First-principles data

Experiment gives LiCl (Fm-3m) a formation enthalpy of -408.6 kJ/mol (298 K).
Q: What does r2SCAN give for LiCl (Pm-3m)?
A: The energy of formation is -1.8 eV/atom.

Q: What does PW91 give for InGa3N3Sb (Pmm2, orthorhombic) (remark: doubtful: it includes the strain energy of another functional's geometry)?
A: The energy of formation is 0.0 eV/atom.